Task: estimate the PBEsol result for orthorhombic Al2PAs (Pmn21).
Answer: E_f -0.50 eV per atom